{"formula": "Sr3RuFe2O9", "sg": "P-3m1", "case": "Mn substituting for Fe, 1 in 6", "xc": "r2SCAN+rVV10", "density of states within about 0.4 eV of the Fermi level [states/eV per atom]": 0.155, "spin polarisation near the Fermi level [%]": 8.20, "net spin moment of the cell [μB]": 33.86, "largest spin moment on one atom [μB]": 3.642}
{"formula": "BaI₆SrTl₂", "sg": "R3, #146", "case": "neutral antisite Ba on the Tl sublattice (site 2 of 2), 30-atom cell, from the pure elements", "xc": "GGA-PBEsol", "formation energy [eV]": -1.22}
{"formula": "Sn2InSbTe5", "sg": "Cmc21", "case": "sheet, 2 layers", "xc": "rVV10", "electron affinity [eV]": 3.85}
{"formula": "Br₆K₂V", "case": "film, in (111) orientation,, about 12 Å thick (on the ordered crystal's own axes)", "xc": "HSE06 hybrid DFT", "ionization potential [eV]": 6.80}